DFT results

## TiN/ZnTe(110) interface
DFT-r2SCAN results
interfacial energy σ: 1.66 J/m^2

## cubic TiRu(110) grown on cubic ZnS(110)
r2SCAN+rVV10 results
shortest interatomic distance across the interface: 2.43 Å
interface dipole (ID): 0.373 eV

## MoSe2 on Bi2Te3
r2SCAN+rVV10 with HSE06 band edges results
conduction band offset E<sub>c</sub>(MoSe<sub>2</sub>) − E<sub>c</sub>(Bi<sub>2</sub>Te<sub>3</sub>): 1.18 eV

## hexagonal Zr<sub>5</sub>Ge<sub>3</sub>(10-10) grown on rhombohedral LaCuO<sub>3</sub>(10-14)
r2SCAN+rVV10 results
W<sub>sep</sub>: 6.01 J/m^2
shortest interatomic distance across the interface: 2.03 Å
work function difference (Zr<sub>5</sub>Ge<sub>3</sub> minus LaCuO<sub>3</sub>): -1.94 eV

## hexagonal Lu(10-10) grown on orthorhombic ZrO<sub>2</sub>(100)
r2SCAN+rVV10 results
shortest interatomic distance across the interface: 2.03 Å
interface dipole (ID): -0.333 eV

## IrLa on an a-SiO<sub>2</sub> substrate
DFT-r2SCAN results
remark: a learned potential made the glass
effective work function (EWF): 3.11 eV
work function of the separated electrode: 2.44 eV
work of separation with slabs frozen at the interface geometry: 1.97 J/m^2

## monoclinic Al<sub>2</sub>O<sub>3</sub>(100) deposited on tetragonal MgGeAs<sub>2</sub>(100)
r2SCAN+rVV10 with HSE06 band edges results
valence band offset E<sub>v</sub>(Al<sub>2</sub>O<sub>3</sub>) − E<sub>v</sub>(MgGeAs<sub>2</sub>): -3.86 eV
conduction band offset E<sub>c</sub>(Al<sub>2</sub>O<sub>3</sub>) − E<sub>c</sub>(MgGeAs<sub>2</sub>): 1.26 eV

## TiAl on InAs(110)
DFT-r2SCAN results
interfacial energy σ: 0.524 J/m^2

## orthorhombic In<sub>2</sub>AlP<sub>3</sub> (Imm2)
derived from HSE06 and from an estimate of the branch point (r2SCAN+rVV10) results
E<sub>BP</sub> − E<sub>CBM</sub> (shifted): -1.391 eV

## tetragonal ordered GeTe<sub>0.8</sub>Se<sub>0.2</sub> (I4/mmm)
r2SCAN+rVV10 results
cell volume per atom: 25.4 Å³/atom

## Fm-3m CaO(100) on F-43m GaN(110)
r2SCAN+rVV10 with HSE06 band edges results
valence band offset E<sub>v</sub>(CaO) − E<sub>v</sub>(GaN): -0.647 eV
conduction band offset E<sub>c</sub>(CaO) − E<sub>c</sub>(GaN): 1.66 eV
observed: the interface of GaN with CaO: valence band offset = 1 eV (GaN's edge is the higher, film, XPS), conduction band offset = 2.5 eV (CaO's edge is the higher, film, XPS)

## WTeS on Mo0.75W0.25Se2
r2SCAN+rVV10 with HSE06 band edges results
remark: this method failed a lab check: barrier for holes
valence band offset E<sub>v</sub>(Mo<sub>0.75</sub>W<sub>0.25</sub>Se<sub>2</sub>) − E<sub>v</sub>(WTeS): 0.488 eV